Simulation summary

According to HSEsol, Fe3Al (triiron aluminide) (Fm-3m) (+1.5% strain along the [110] axis, no transverse cell relaxation) has a calculated energy gap of 0.0 eV. In experiments on unstrained Fe3Al (Fm-3m), the band gap is 0 eV (metallic, no gap). According to r²SCANh, AgZnNbO4 (C2) (ordered I-4 structure) has a calculated energy gap of 3.3 eV. According to r²SCAN+D3(BJ), ReW3S7Te (P3m1) has a calculated energy gap of 0.0 eV. According to HSE06 hybrid DFT, CsVBr6 (F-43m) (in the unit cell of CsVCl6) has a calculated energy gap of 1.2 eV. At the HSE06 hybrid DFT level, Pb2H3Br (P-3m1) shows a calculated energy gap of 0.0 eV. According to HSE06 hybrid DFT, ZnGaSnBi3 (Imm2) (on the lattice of ZnGaSnSb3) has a calculated energy gap of 0.0 eV. At the GGA-PBEsol level, SbGaBr6 (R-3) shows a calculated energy gap of 1.4 eV. At the r2SCAN meta-GGA level, Ti6MoCu (I4/mmm) shows a calculated energy gap of 0.0 eV. At the HSE06 hybrid DFT level, NbV7B8 (C2) shows a calculated energy gap of 0.0 eV. At the HISS level, Sc4SbTe4 (C2/m) (under uniaxial strain of +1% in the [001] direction) shows a calculated energy gap of 0.0 eV. According to GGA-PBEsol, VCoGe (Pnma) (-0.8% biaxial strain in the (001) plane) has a calculated energy gap of 0.0 eV. According to HSE06 hybrid DFT, USn (R-3m) (+2.4% strain along the [0001] axis, no transverse cell relaxation) (remark: doubtful: it relaxed to a cell whose proportions differ from the given one's by over 8%) has a calculated energy gap of 0.0 eV. According to r2SCAN meta-GGA, Li2ThBi2 (P-3m1) has a calculated energy gap of 0.8 eV. At the HSE12 level, LuZrN2 (P4/mmm) shows a calculated energy gap of 0.0 eV. At the HSEsol level, CaIrPb2 (Cmcm) (+2% (001) biaxial strain, out-of-plane dimension fixed) shows a calculated energy gap of 0.0 eV. According to r2SCAN meta-GGA, ZrCuGe (P4/nmm) has a calculated energy gap of 0.0 eV.